[MACE-MPA-0 (machine-learned potential)] LaY2RhPd2Si3 [Amm2]: lowest zone-center optical phonon frequency (negative if imaginary) = 77.07 cm^-1